First-principles data

Ta2WB2 [P4/mbm] by HSE06 -> electronic density of states near the Fermi level (within about 0.2 eV) 0.170 states/eV per atom